Computed values

Q: What does HSE06 give for the complex formed by a Zn vacancy and N on the O site in wurtzite ZnO (charge -2, spin 1/2, about Cs symmetry, nucleus: Zn with 1 N at 1.90 Å and 3 O at 1.98 to 2.03 Å, 1.9 Å from the atom with the most spin, mean of 2 alike) (remark: the isotropic part lacks core polarization)?
A: The principal ⁶⁷Zn hyperfine value (smallest in size) is -26.6 MHz, the principal ⁶⁷Zn hyperfine value (middle in size) is -29.2 MHz and the principal ⁶⁷Zn hyperfine value (largest in size) is -34.8 MHz.